{"compound": "Ag2AtF·H2O", "space_group": "P21", "method": "r2SCAN+rVV10", "mean Bader effective charge Q_B of Ag [e]": 0.44, "mean Bader effective charge Q_B of O [e]": -1.27, "mean Bader effective charge Q_B of H [e]": 0.66, "mean Bader effective charge Q_B of At [e]": -0.13, "mean Bader effective charge Q_B of F [e]": -0.79}
{"compound": "Rb₂GeBr₆", "space_group": "Fm3̄m", "method": "r2SCAN+rVV10", "mean Bader effective charge Q_B of Rb [e]": 0.86, "mean Bader effective charge Q_B of Ge [e]": 1.50, "mean Bader effective charge Q_B of Br [e]": -0.54}
{"compound": "MgMnGa", "space_group": "P2₁/m", "method": "r2SCAN meta-GGA", "mean Bader effective charge Q_B of Mg [e]": 1.52, "mean Bader effective charge Q_B of Mn [e]": 0.14, "mean Bader effective charge Q_B of Ga [e]": -1.66}
{"compound": "TaNi₄Al₅", "space_group": "P4/mmm", "method": "r2SCAN meta-GGA", "mean Bader effective charge Q_B of Ta [e]": -0.26, "mean Bader effective charge Q_B of Ni [e]": -1.94, "mean Bader effective charge Q_B of Al [e]": 1.60}
{"compound": "LiAg₂GaF₆", "space_group": "P2₁/c", "method": "r2SCAN meta-GGA", "mean Bader effective charge Q_B of Li [e]": 0.93, "mean Bader effective charge Q_B of Ag [e]": 0.81, "mean Bader effective charge Q_B of Ga [e]": 2.19, "mean Bader effective charge Q_B of F [e]": -0.79}
{"compound": "YPd₉Zn₂", "space_group": "P4/mmm", "method": "r2SCAN meta-GGA", "mean Bader effective charge Q_B of Y [e]": 1.74, "mean Bader effective charge Q_B of Pd [e]": -0.32, "mean Bader effective charge Q_B of Zn [e]": 0.57}
{"compound": "La2Co4GeSi3", "space_group": "P4mm", "method": "r2SCAN meta-GGA", "mean Bader effective charge Q_B of La [e]": 1.53, "mean Bader effective charge Q_B of Co [e]": -0.45, "mean Bader effective charge Q_B of Ge [e]": -0.54, "mean Bader effective charge Q_B of Si [e]": -0.24}
{"compound": "Ti4AsPN2", "space_group": "P-6m2", "method": "r2SCAN meta-GGA", "mean Bader effective charge Q_B of Ti [e]": 1.60, "mean Bader effective charge Q_B of As [e]": -1.24, "mean Bader effective charge Q_B of P [e]": -1.39, "mean Bader effective charge Q_B of N [e]": -1.88}